Calculated properties

Calculations on a sheet of In2SSeTe in Cm (3 layers) with rVV10 yield a cleaving energy of 0.28 J/m².
With r2SCAN+D3(BJ), we obtain for a 2D sheet of AsSBr in P2_1/m (3-layer-thick film) a cleaving energy of 0.24 J/m².
Calculations on a 2D sheet of SnCu2Cl6 in R3 (2-layer-thick film) with HSE06+D3 yield a cleaving energy of 0.19 J/m².
Calculations on a 2D sheet of BiTeCl in P6_3mc (3-layer-thick film) with DFT-LDA yield a cleaving energy of 0.34 J/m².
With r2SCAN+D3(BJ), we obtain for a 2D sheet of VMgI4 in P2/m (1 ML) a cleaving energy of 0.21 J/m².
Calculations on a 2D sheet of PbLu2Cl2 in R-3m (1 ML) with rVV10 yield a cleaving energy of 0.28 J/m².
Calculations on a sheet of LaAt3 in Cmcm (1 layer) with r2SCAN+D4 yield a cleaving energy of 0.18 J/m².
Calculations on a 2D sheet of ZrHfS2Te2 in C2/m (2-layer-thick film) with rVV10 yield a cleaving energy of 0.38 J/m².
With rVV10, we obtain for a 2D sheet of Bi2PoSe2 in R3m (2-layer-thick film) a cleaving energy of 0.56 J/m².
Calculations on a 2D sheet of HgCdAsBr in Pmma (1 ML) with r2SCAN+D3(BJ) yield a cleaving energy of 0.38 J/m².
Calculations on a 2D sheet of PtSn2S6 in C2/m (1 ML) with rVV10 yield a cleaving energy of 0.38 J/m².
Calculations on a sheet of orthorhombic SiAs2 in Pbam (1 layer) with PET-OMat-S+D3(BJ) (machine-learned potential) yield a cleaving energy of 0.39 J/m².